Computed values

* Sr6CdSn(BO3)6 (#148), (3-2-12)-oriented surface: DFT (r2SCAN) surface energy γ 1.02 J/m²